Calculations on orthorhombic Ni2Pt2Ag5 (space group No. 71) with hybrid DFT (HSE06) (remark: doubtful: it includes the strain energy of another functional's geometry) yield an energy of mixing from Ni4Ag5 and Pt4Ag5 in the I4/mmm structure of -111.8 meV/atom.